Simulation summary

* C at the Σ5 (210)[001] symmetric tilt boundary in body-centred cubic W, solute coverage 1.11 atoms/nm²: r2SCAN meta-GGA (remark: this method missed its lab check) strongest-binding-site segregation energy, relative to the most stable site in bulk W (negative if bound) -2.87 eV
* O diffusion along the coherent interface of W(001) with TiN(001), 1:1 surface unit cells, twist angle 0°, in-plane strain in TiN of 5.9% and 5.9%: r2SCAN meta-GGA (remark: this method missed its lab check; an idealized interface) energy of the segregated solute minus that at its most stable site in bulk W -1.61 eV